a free-standing (100) film of 3 cation layers cut from monoclinic (P21/c) ZrO2 (bare) was studied in one-shot HSE06 on r²SCAN+rVV10 orbitals and geometries (remark: not checked against measurements; the k-mesh can miss a band edge), where its electron affinity (from the bulk band edge, face with the higher vacuum level) equals 3.35 eV and its electron affinity (from the bulk band edge, face with the lower vacuum level) equals 2.17 eV.
a freestanding (001)-oriented HfO2 thin film 3 cation layers thick, cut from the ferroelectric orthorhombic Pca2_1 phase (polar axis c, 1×2 cell, with 1 × (O²⁻ added on the positive face and O²⁻ taken off on the negative face) per 52 Å² cell) was studied in r²SCAN+rVV10 (remark: not checked against measurements; it may have no barrier to the lower form; only metastable; the k-mesh can miss a band edge), where its electron affinity (from the bulk band edge, polarization's positive face) equals 3.64 eV and its electron affinity (from the bulk band edge, polarization's negative face) equals 2.87 eV.
a free-standing (110) film of 4 cation layers cut from tetragonal (P42/nmc) Hf0.5Zr0.5O2 (indexed on a 3.6 × 3.6 × 5.2 Å cell, Hf and Zr in alternate planes, bare, held to its symmetry) was studied in HSE06 on r²SCAN+rVV10 geometries (remark: not checked against measurements; keeps its phase only while its symmetry is held; the k-mesh can miss a band edge), where its electron affinity (from the bulk band edge, mean of both faces) equals 3.11 eV.